{"formula": "InAl4As4Sb", "sg": "R3m", "case": "+0.5% biaxial strain in the (0001) plane", "xc": "HSE06", "strain normal to the (0001) plane [%]": -0.254}
{"formula": "TaWIr6", "sg": "P-6m2", "case": "-2% biaxial strain in the (0001) plane", "xc": "r2SCAN", "strain normal to the (0001) plane [%]": 1.291}
{"formula": "ordered W0.5Mo0.5Se0.75Te1.25", "sg": "P3m1", "case": "(0001) biaxial strain, ε = -1.5%", "xc": "r2SCAN+rVV10", "strain normal to the (0001) plane [%]": 0.759}
{"formula": "InGa3Tl4Se8", "sg": "P3m1", "case": "+1% biaxial strain in the (0001) plane", "xc": "r2SCAN+D3(BJ)", "strain normal to the (0001) plane [%]": -0.799}
{"formula": "CdHgSSe", "sg": "P3m1", "case": "-2.4% biaxial strain in the (0001) plane", "xc": "r2SCAN", "strain normal to the (0001) plane [%]": 2.244}
{"formula": "ordered Mg0.25Cd0.75S0.25Se0.75", "sg": "P3m1", "case": "(0001) biaxial strain, ε = -4.5%", "xc": "HSE06", "strain normal to the (0001) plane [%]": 3.906}
{"formula": "CeRhIn", "sg": "P-62m", "case": "(0001) biaxial strain, ε = +1.5%", "xc": "r2SCAN", "strain normal to the (0001) plane [%]": -1.936}
{"formula": "MnCr2SiSe6", "sg": "R3", "case": "-1% biaxial strain in the (0001) plane", "xc": "HSE06", "strain normal to the (0001) plane [%]": 0.842}
{"formula": "CsPbInCl6", "sg": "P312", "case": "(0001) biaxial strain, ε = +0.75%", "xc": "HSE06", "strain normal to the (0001) plane [%]": -1.085}
{"formula": "6R-tantalum(IV) selenide", "sg": "R3m", "case": "(0001) biaxial strain, ε = +1%", "xc": "r2SCAN+D3(BJ)", "strain normal to the (0001) plane [%]": -0.406}
{"formula": "Hf2SnSSe5", "sg": "P3m1", "case": "-1% biaxial strain in the (0001) plane", "xc": "HSE06+D3", "strain normal to the (0001) plane [%]": 0.463}
{"formula": "In4NPSb2", "sg": "R3m", "case": "+1.5% biaxial strain in the (0001) plane", "xc": "r2SCAN", "strain normal to the (0001) plane [%]": -0.940}
{"formula": "Mo3W3Si2", "sg": "R32", "case": "+2% biaxial strain in the (0001) plane", "xc": "r2SCAN", "strain normal to the (0001) plane [%]": -1.670}
{"formula": "Y3PSb2", "sg": "P-3m1", "case": "(0001) biaxial strain, ε = +0.75%", "xc": "r2SCAN", "strain normal to the (0001) plane [%]": -0.614}
{"formula": "HfTi3CrC5", "sg": "R3m", "case": "(0001) biaxial strain, ε = -2.25%", "xc": "r2SCAN", "strain normal to the (0001) plane [%]": 1.442}
{"formula": "Ta4AuC2As", "sg": "P-6m2", "case": "(0001) biaxial strain, ε = +1.6%", "xc": "r2SCAN", "strain normal to the (0001) plane [%]": -1.284}
{"formula": "Mn2Pt5Co", "sg": "P3m1", "case": "+1.5% biaxial strain in the (0001) plane", "xc": "PBEsol", "strain normal to the (0001) plane [%]": -1.408}
{"formula": "HfSn4S4Se6", "sg": "P3m1", "case": "(0001) biaxial strain, ε = -1%", "xc": "r2SCAN+D3(BJ)", "strain normal to the (0001) plane [%]": 0.707}
{"formula": "rhombohedral Ba2BiSbO6", "case": "(0001) biaxial strain, ε = -0.5%", "xc": "HSE06", "strain normal to the (0001) plane [%]": 0.453}
{"formula": "NaRuBiSbO6", "sg": "R3", "case": "(0001) biaxial strain, ε = +1.2%", "xc": "r2SCAN", "strain normal to the (0001) plane [%]": -1.389}
{"formula": "Hf3Zr2VN6", "sg": "P3m1", "case": "(0001) biaxial strain, ε = -1%", "xc": "r2SCAN", "strain normal to the (0001) plane [%]": 0.504}
{"formula": "Mg2ZrPbO6", "sg": "R3", "case": "(0001) biaxial strain, ε = +2%", "xc": "HSE06", "strain normal to the (0001) plane [%]": -1.453}
{"formula": "CGe13Si2", "sg": "P3m1", "case": "-1% biaxial strain in the (0001) plane", "xc": "r2SCAN", "strain normal to the (0001) plane [%]": 0.307}
{"formula": "TiCo2IrSi5", "sg": "P3m1", "case": "(0001) biaxial strain, ε = +0.5%", "xc": "r2SCAN", "strain normal to the (0001) plane [%]": -0.470}